Calculations on fluorine on the oxygen site in cubic Y$_2$O$_3$ in #206 (net spin 1 μB at charge 0 and 0 μB at charge -1, in a metastable form at charge -1) with HISS (remark: a lower electronic state was found; such values missed their lab check) yield a Franck-Condon photoionization energy for electron release from charge -1 of 1.11 eV.
With ωB97X-D3(BJ), we obtain for the gas-phase formation of Mo(OH)$_3$F$_3$ and HF from Mo(OH)$_2$F$_4$ and H$_2$O by protonolysis a bond length r(Mo–F) (reactant 1, reacting bond) of 1.84 Å, a Mayer bond order of the first reactant's reacting molybdenum–fluorine bond of 0.94, a Hirshfeld stockholder charge of the first reactant's molybdenum atom of 1.09 e, a reacting H-O bond distance in reactant 2 of 0.96 Å and a Mayer bond order of the reacting H-O bond in the second reactant of 1.00.
With r²SCAN with semicore states, we obtain for an O atom (bonded to 1 In, 1 Ga and 2 Zn at 1.84 to 2.22 Å) in amorphous In-Ga-Zn-O (In:Ga:Zn = 2:1:3) (defect-free, quenched sample 6) (remark: such values missed their lab check; a learned potential made the glass) an oxygen-17 quadrupolar coupling C_Q of -2.44 MHz.
Calculations on gaseous RhCp(C2Me2)(CO) (name: (2-butyne)(carbonyl)(cyclopentadienyl)rhodium) with G0W0@ωB97X-D3(BJ)//ωB97X-D3(BJ) (remark: not checked against measurements) yield a binding energy of occupied level 25 counted down from the HOMO, degenerate levels counted once of 26.9 eV and a binding energy of occupied level 26 counted down from the HOMO, degenerate levels counted once of 33.7 eV.
With r²SCAN with half a core hole, we obtain for an O atom (neighbours Zn at 1.99 Å (which has 5 O), In at 2.15 Å (6 O), In at 2.18 Å (5 O), Zn at 2.50 Å (5 O)) in amorphous phase of InGaZnO$_4$ (270 K/ps quench) (defect-free, quenched sample 2, 1 eV broadening, energy scale calibrated to ZnO's measured peak) (remark: not checked against measurements; a learned potential made the glass) a maximum cross-section σ$_{max}$ of the 1st of 5 O K-edge absorption peaks of 0.95 Mb, a σ$_{abs}$ at O K-edge peak 2 of 5 of 0.85 Mb, an O K-edge XAS peak height (absolute cross section, 3rd of 5 peaks) of 0.99 Mb, an O K-edge absorption cross section at the 4th of 5 peaks of 0.64 Mb and an O K-edge absorption cross section at the 5th of 5 peaks of 0.42 Mb.
Calculations on a single Sn adatom at an A step (with a square microfacet) of Cu(111) with r²SCAN+rVV10 (remark: this method missed its lab check on barriers) yield an E$_d$ on the upper terrace (hop mechanism) of 0.041 eV, a step-edge diffusion barrier (hopping along the step's foot) of 0.237 eV, an interlayer hopping barrier E$_a$, upper step edge → lower terrace of 0.522 eV, an excess energy of the hop-down transition state over the terrace-hop transition state of 0.448 eV, a step-edge exchange barrier for downward transport, referenced to the adatom at the upper edge of 0.224 eV and an Ehrlich–Schwoebel barrier for exchange (step-descent saddle energy minus terrace saddle energy) of 0.150 eV.
Calculations on the polar o-phase of Hf$_{0.5}$Zr$_{0.5}$O$_2$ (Pca2₁) ((101) film at -2% biaxial strain, one quasi-random Hf16Zr16O64 cell, uniform polarization reversal with oxygen crossing the cation planes, through Pbcm) with LDA (remark: not checked against measurements) yield a ΔE$_{sw}$ (switching barrier) of 124.8 meV per formula unit and a P$_{sp}$ (half the switching charge along c) of 65.1 μC cm⁻².
Calculations on a free-standing (100) slab, 1.06 nm thick, of TiN in #225 (5 atomic layers, with 5.6 N atoms/nm² adsorbed in an ordered layer on the top face) with PBEsol on rescaled r²SCAN geometries (remark: this method missed its lab check on elements' work functions) yield a work function Φ averaged over both faces of 3.78 eV.
With HISS + one-dimensional multiphonon theory with HSE06 coupling, we obtain for the complex formed by magnesium on the silicon site and beryllium on the silicon site in 4H-SiC (on the quasi-cubic site of Si and the quasi-cubic site of Si, net spin 0 μB at charge -2 and 1 μB at charge -3, in a metastable form at charge -3) (remark: the spin is unsure; a lower electronic state was found; the pair isn't bound at some charges; such values missed their lab check badly, and real capture can be far faster) a direct multiphonon electron capture cross-section at 300 K, charge state -2 of 4.2e-21 cm².
With RPBE on rescaled r²SCAN geometries, we obtain for an extra F atom in amorphous Ti35Al15N50 (in one cell, at the most stable site, with nearby atoms Al 1.77, Ti 2.05, Al 2.61 Å away, without zero-point energy) (remark: not checked against measurements; a most stable site has a host atom moved to another place, and a lower one may have been missed; a learned potential made the glass) a ΔE$_{sol}$ per atom from F$_2$(g) at the lowest-energy site of -4.98 eV.
Calculations on an O atom (neighbours Ga at 1.87 Å (which has 4 O), In at 2.06 Å (7 O), In at 2.18 Å (6 O); 3.84 Å from the defect) at an O vacancy (charge 0; the missing O was bonded to 1 In and 2 Ga; nearest metals Ga at 1.5 Å, In at 1.5 Å, Ga at 2.5 Å, Ga at 3.3 Å and In at 3.4 Å) in a-InGaO (In:Ga = 1:2) with LAK with a full core hole on r²SCAN geometries (remark: such values missed their lab check; a learned potential made the glass) yield an O K-edge XANES onset shift (same atom, with defect minus without) of -0.25 eV and a change in oxygen K-edge X-ray absorption centroid energy from that of the same atom without the defect of -0.06 eV.
With r2SCAN, we obtain for IrSi in #62 (MnP-type structure, axes b < a < c, in tension along [100], other stresses relaxed) a strain energy at 6.2% tensile strain of 57.3 meV per atom and a strain energy at 7.5% tensile strain of 73.3 meV per atom.